Calculated properties

HSE06 run on Sr₂Au₂PAs (11-20) (space group P-6m2), 6.6 Å thin film finished: computed band-gap energy = 0.4 eV
r²SCAN run on TiNbMo2 (space group Fm-3m), neutral Nb vacancy, 32-atom cell finished: mean radial shift ⟨Δr⟩ of the defect's first neighbours (negative if inward) = -0.187 angstrom, largest displacement magnitude among host-lattice atoms = 0.187 angstrom
r²SCAN run on Pt₂NiGe₄ (11-20) (space group R-3m), 9.8 Å thin film (remark: doubtful: the cells may differ in a second way, such as a distortion that only some of them made, so their differences needn't come from the stated change) finished: workfunction = 4.9 eV
MACE-MPA-0 (machine-learned potential) run on Be₂Zn₄SeTe₅ (space group Cm), point defect Li_Zn (site 4 of 4), 1 of 12 replaced finished: energy of substitution = -0.3 eV